Ti at the Rh(111)/N-terminated wurtzite AlN(000-1) coincidence interface, one solute atom per 0.75 nm², with AlN strained -0.1% and -0.1% to fit a 4:3 surface-cell match at 30° rotation
functional: r2SCAN
remark: not checked against measurements; an idealized interface, with no sites tried inside the AlN
free-surface segregation energy of a solute from a substitutional site in bulk Rh to the Rh fracture surface (negative if bound): -0.42 eV

Si at the coincidence-site interface joining Rh(111) to TiN(001), one solute atom per 1.00 nm², with TiN strained 2.4% and -0.8% to fit a 16:11 surface-cell match at 4.3° rotation
functional: r2SCAN
remark: not checked against measurements; an idealized interface, with no sites tried inside the TiN; the host has moments that may be an artifact
free-surface segregation energy of a solute from a substitutional site in bulk Rh to the Rh fracture surface (negative if bound): -0.54 eV

Ti-decorated coherent Rh(111)/Ru(0001) interface, 1 solute per 0.75 nm², 1:1 surface unit cell match, twist angle 0°, Ru strain -0.6% and -0.6%
functional: r2SCAN
remark: not checked against measurements; an idealized interface, with no sites tried inside the Ru; the host has moments that may be an artifact; the conductor would break within itself first
solute energy on the Ru cleavage surface minus that on a substitutional site in bulk Rh (negative means segregation): 1.88 eV

Zn at the coincidence interface of Rh(111) with cubic (3C) SiC(111) terminated by Si, one solute atom per 0.75 nm², with SiC strained 0.7% and 0.7% to fit a 4:3 surface-cell match at 30° rotation
functional: r2SCAN
remark: not checked against measurements; an idealized interface, with no sites tried inside the SiC; the conductor would break within itself first
free-surface segregation energy of a solute from a substitutional site in bulk Rh to the Rh fracture surface (negative if bound): -0.57 eV

Ti at the Σ9 (114)[1-10] symmetric tilt grain boundary in fcc Rh, one solute atom per 1.23 nm²
functional: r2SCAN
remark: not checked against measurements; the host has moments that may be an artifact; the fracture surfaces are metastable
free-surface segregation energy, ΔE_seg^FS, relative to substitutional solute in bulk Rh, for the lowest-energy site on either fracture surface (negative = segregation favored): -0.57 eV

W at the Rh(111)/TaN(0001) coincidence interface with N-terminated WC-type TaN, one solute atom per 1.00 nm², with TaN strained 1.5% and 1.5% to fit a 16:13 surface-cell match at 13.9° rotation
functional: r2SCAN
remark: not checked against measurements; an idealized interface, with no sites tried inside the TaN; the host has moments that may be an artifact; may not be fully relaxed; the fracture surfaces are metastable
surface segregation energy E_seg^surf relative to substitution in bulk Rh, solute on the TaN fracture surface (negative if bound): 0.86 eV